chalcopyrite-type LiPN$_{2}$, (0 0 1) surface, top layer a half-occupied layer of N, then LiP, from the bulk band edges by hybrid DFT (HSE06) => valence band maximum below the vacuum level 7.27 eV
monoclinic Fe$_{2}$Se$_{3}$S in Pm, #6, (1 0 0) surface, top layer Se, then Fe, from the bulk band edges by hybrid DFT (HSE06) => valence band maximum below the vacuum level 5.86 eV
orthorhombic Pr$_{3}$RuO$_{7}$ in Amm2, #38, (1 0 0) surface, top layer 2 O, then PrRu, from the bulk band edges by DFT (r2SCAN) (remark: 4f levels left out) => valence band maximum below the vacuum level 5.42 eV
half-Heusler ThNiSn, (1 1 0) surface, top layer ThNiSn, then ThNiSn, from the bulk band edges by hybrid DFT (HSE06) => valence band maximum below the vacuum level 3.90 eV
trigonal BaCaMgF$_{6}$ in P-31c, #163, (10-10) surface, top layer Mg (out of CaMg), then 2 F, 2 F, Ca (out of CaMg) and 2 F, from the bulk band edges by hybrid DFT (HSE06) => valence band maximum below the vacuum level 9.82 eV
gugiaite (Ca$_{2}$BeSi$_{2}$O$_{7}$), (1 0 1) surface, top layer O, then Ca, 2 O, Si and BeO, from the bulk band edges by hybrid DFT (HSE06) => valence band maximum below the vacuum level 7.65 eV
trigonal Li$_{2}$NbF$_{6}$ in P-31m, #162, (10-11) surface, top layer F, then F and Li, from the bulk band edges by hybrid DFT (HSE06) => valence band maximum below the vacuum level 6.25 eV
tetragonal CuCd$_{2}$GaSe$_{4}$ in I-42m, #121, (1 1 0) surface, top layer CuGaSe$_{2}$, then Cd$_{2}$Se$_{2}$, from the bulk band edges by r2SCAN+rVV10 => valence band maximum below the vacuum level 5.38 eV